{"compound": "GeSiN2O", "space_group": "P21", "system": "+2.4% biaxial strain in the (001) plane", "method": "PET-OMat-S (machine-learned potential)", "E_strain [meV per atom]": 12.10, "mean biaxial stress (tension positive) [GPa]": 5.923}
{"compound": "Mo₂SSe₂Te", "space_group": "P3m1, No. 156", "method": "HSE", "computed smallest direct gap [eV]": 1.189}